Simulation summary

| formula | symmetry | functional | result | measured |
|---|---|---|---|---|
| BaCuTiS3 | Cmcm | hybrid DFT (HSE06) | high-frequency dielectric constant ε∞ 7.00; RI 2.65; refractive index anisotropy (Δn) 0.393; optical reflectivity at photon energies below Eg 0.204; optical polarizability 19.6 Å³ per formula unit | - |
| Mn₂As₂O₇ | C2/m, monoclinic | hybrid DFT (HSE06) | high-frequency dielectric constant ε∞ 3.25; RI 1.80; refractive index anisotropy (Δn) 0.029; optical reflectivity at photon energies below Eg 0.082; optical polarizability 14.3 Å³ per formula unit | - |
| PtGeSeS2 | C2/m | hybrid DFT (HSE06) | high-frequency dielectric constant ε∞ 6.77; RI 2.60; refractive index anisotropy (Δn) 0.568; optical reflectivity at photon energies below Eg 0.198; optical polarizability 17.8 Å³ per formula unit | - |
| antifluorite Be₂C | - | DFT (r2SCAN) | high-frequency dielectric constant ε∞ 6.56; ionic contribution to the dielectric constant 7.94; RI 2.56; refractive index anisotropy (Δn) 0.000; optical reflectivity at photon energies below Eg 0.192; optical polarizability 3.13 Å³ per formula unit | refractive index = 2.635 |